DFT results

crystal  space group  case  theory  remark  result
Cu7Ge  Fm-3m  Sb substituting for Ge, 1 in 4  GGA-PBEsol  doubtful  substitution energy 0.65 eV
CoPd3  C2/m  -  GGA-PBEsol  -  lattice constant a 4.674 Å; lattice constant b 2.697 Å; lattice constant c 8.823 Å; density 11.47 g/cm³; mean distance to the nearest neighbour 2.599 Å; mean distance from Pd to its 12 nearest neighbours 2.703 Å
bismuth cuprate (Bi2CuO4)  P4/ncc  Se at the O position, substitution level 1/16  N12  not the ground state; doubtful: it includes the strain energy of another functional's geometry  substitution energy 2.77 eV
ZrIn2Ga(100) surface  I4/mmm  film 6.1 angstroms in thickness  r2SCAN+SOC  -  work function 4.24 eV